With r2SCAN, we obtain for Zn5Ca2Si [#63] a density of 4.77 g/cm³, an energy above competing phases of 44 meV/atom, a cohesive energy of 2.35 eV/atom and a states at Fermi level of 0.52 per eV per atom.
Calculations on Cu4Ti [#87] with r2SCAN yield a density of 8.15 g/cm³, an energy above competing phases of 7 meV/atom, a cohesive energy of 4.14 eV/atom and a states at Fermi level of 0.42 per eV per atom.
Calculations on Ga35CoN36 [#156] with r2SCAN yield a density of 6.09 g/cm³, an energy above competing phases of 20 meV/atom and a cohesive energy of 4.46 eV/atom.
When ZrNi3 (P63/mmc) is measured, the density is 8.3 g/cm³. With r2SCAN, we obtain for D019 ZrNi3 [P63/mmc] a density of 8.66 g/cm³, an energy above competing phases of -31 meV/atom, a cohesive energy of 5.33 eV/atom and a states at Fermi level of 0.32 per eV per atom.
With r2SCAN, we obtain for Ga2FeSe4 [#111] a density of 5.00 g/cm³, an energy above competing phases of 3 meV/atom and a cohesive energy of 3.54 eV/atom.
With r2SCAN, we obtain for HgBaO2 [#166] a density of 6.44 g/cm³, an energy above competing phases of -171 meV/atom and a cohesive energy of 3.82 eV/atom.
Calculations on Cd15CuSe16 [#229] with B3LYP yield a density of 6.54 g/cm³ and an energy above competing phases of 259 meV/atom.
With r2SCAN+rVV10, we obtain for NiMnP [#189] a density of 6.86 g/cm³, an energy above competing phases of -62 meV/atom, a cohesive energy of 4.62 eV/atom and a states at Fermi level of 0.26 per eV per atom.
With r2SCAN, we obtain for Co4Mn3Ge [#139] a density of 8.56 g/cm³, an energy above competing phases of 36 meV/atom, a cohesive energy of 4.24 eV/atom and a states at Fermi level of 0.62 per eV per atom.
With r2SCAN+rVV10, we obtain for HgAg2SiTe3Se [#1] a density of 6.36 g/cm³, an energy above competing phases of 43 meV/atom and a cohesive energy of 2.89 eV/atom.
Calculations on NiBa3O4 [#148] with r2SCAN+U yield a density of 5.99 g/cm³ and an energy above competing phases of 30 meV/atom.
Calculations on ZnSiAsP [#24] with r2SCAN yield a density of 4.11 g/cm³ and an energy above competing phases of 8 meV/atom.
Calculations on O3-type sodium chromite with r2SCAN+U yield a density of 4.37 g/cm³ and an energy above competing phases of -162 meV/atom.
Calculations on AlCo3Mn2 [#65] with r2SCAN yield a density of 7.63 g/cm³, an energy above competing phases of 35 meV/atom, a cohesive energy of 4.30 eV/atom and a states at Fermi level of 0.36 per eV per atom.
With r2SCAN+rVV10, we obtain for ordered Ga0.5Al0.5Cl2 [#52] a density of 2.52 g/cm³, an energy above competing phases of 30 meV/atom and a cohesive energy of 3.53 eV/atom.
Calculations on FeTc4Ge3 [#162] with r2SCAN yield a density of 9.94 g/cm³, an energy above competing phases of 97 meV/atom, a cohesive energy of 5.21 eV/atom and a states at Fermi level of 0.73 per eV per atom.
With r2SCAN, we obtain for BiAl2Sb [#122] a density of 5.19 g/cm³, an energy above competing phases of 3 meV/atom and a cohesive energy of 3.14 eV/atom.
With r2SCAN, we obtain for L10-ordered GaMn a density of 7.33 g/cm³, an energy above competing phases of -50 meV/atom, a cohesive energy of 3.27 eV/atom and a states at Fermi level of 0.33 per eV per atom.
Calculations on IrNiF6 [#148] with r2SCAN yield a density of 6.30 g/cm³, an energy above competing phases of -61 meV/atom and a cohesive energy of 4.03 eV/atom.
With r2SCAN+rVV10, we obtain for lanthanum tantalate [#13] a density of 7.77 g/cm³, an energy above competing phases of 6 meV/atom and a cohesive energy of 7.53 eV/atom.
With r2SCAN, we obtain for WTa8Zr7C16 [#2] a density of 10.82 g/cm³, an energy above competing phases of 31 meV/atom, a cohesive energy of 8.10 eV/atom and a states at Fermi level of 0.27 per eV per atom.
Calculations on HfY5N6 [#12] with r2SCAN yield a density of 6.99 g/cm³, an energy above competing phases of -6 meV/atom, a cohesive energy of 6.62 eV/atom and a states at Fermi level of 0.12 per eV per atom.
With r2SCAN, we obtain for GaY5Se5 [#12] a density of 5.15 g/cm³, an energy above competing phases of 31 meV/atom, a cohesive energy of 5.19 eV/atom and a states at Fermi level of 0.10 per eV per atom.
Calculations on W4Sr7O19 [#12] with r2SCAN yield a density of 6.91 g/cm³, an energy above competing phases of -8 meV/atom and a cohesive energy of 6.22 eV/atom.
Calculations on ZnH2C4O4 [#15] with r2SCAN yield a density of 2.49 g/cm³, an energy above competing phases of 189 meV/atom and a cohesive energy of 5.17 eV/atom.
With rev-vdW-DF2, we obtain for tetradymite-type Sb2Te2Se [#166] a density of 5.72 g/cm³ and an energy above competing phases of 25 meV/atom.
Measurements on Nd2Si2O7 (type A (tetragonal), P41) find a density of 5.38 g/cm³ (293 K, pyknometer). Calculations on neodymium disilicate [#227] with r2SCAN yield a density of 6.29 g/cm³ and an energy above competing phases of 327 meV/atom.
In the lab, Ba3MgTa2O9 (P-3m1) shows a density of 7.636 g/cm³ (1:2 ordered hexagonal perovskite, theoretical density from lattice parameters). Calculations on 1:2 ordered perovskite barium magnesium tantalate with r2SCAN yield a density of 7.61 g/cm³, an energy above competing phases of -69 meV/atom and a cohesive energy of 6.60 eV/atom.
With r2SCAN, we obtain for MgB2C2 [#64] a density of 2.44 g/cm³, an energy above competing phases of -117 meV/atom and a cohesive energy of 6.09 eV/atom.
Calculations on ordered AgIn0.5Ga0.5O2 [#10] with r2SCAN+rVV10 yield a density of 7.32 g/cm³, an energy above competing phases of 27 meV/atom and a cohesive energy of 4.27 eV/atom.
With r2SCAN+U, we obtain for CaMn2F6 [I4/mmm] a density of 4.01 g/cm³ and an energy above competing phases of 29 meV/atom.
Calculations on Mn5Ge3 [P63/mcm] with r2SCAN+rVV10 yield a density of 7.41 g/cm³, an energy above competing phases of -36 meV/atom, a cohesive energy of 3.91 eV/atom and a states at Fermi level of 0.40 per eV per atom.